Simulation summary

When In2Ga5N7 (I-4m2) is calculated with DFT-r2SCAN, the formation energy is -0.45 eV per atom. When C4 Hf1 Si3 (P-4m2) is calculated with DFT-PBEsol, the formation energy is -0.10 eV per atom. When Ni5 Ti1 (Cmmm) is calculated with r2SCAN+SOC, the DOS within ~0.2 eV of E_F is 1.006 states/eV per atom. We ran DFT-r2SCAN on Rh2 Ta1 Zr1 (P4/mmm) and found that its lowest Γ-point phonon frequency excluding acoustic modes (imaginary reported as negative) is 96.27 cm⁻¹. When ordered HgIn0.5Al0.5Cl2 (Cm) is calculated with DFT-r2SCAN, the compression modulus is 9 GPa. We ran TM on K2TlTaSe4 (I-42m) and found that its V/N is 30.5 Å3/atom. We ran DFT-r2SCAN on Ba2 Rh2 Zn1 (R-3m) and found that its V/N is 33.2 Å3/atom. We ran DFT-PBEsol on C2 Si1 V2 W1 (P63/mmc) (remark: without LO-TO splitting) and found that its highest Γ-point phonon frequency is 694 cm⁻¹. When N4 Sn3 (Pnma) is calculated with PET-MAD-S 1.6+D3(BJ) (machine-learned potential), the formation energy is 0.16 eV per atom. We ran TM on AgCoPd2As2 (P-4m2) and found that its net spin moment is 0.23 Bohr magnetons per atom. When Al1 Au1 Te2 (I-42d) is calculated with vdW-DF2, the V/N is 33.7 Å3/atom. When Al1 N1 P1 Tl1 (Pmc21) is calculated with DFT-PBEsol, the V/N is 18.1 Å3/atom.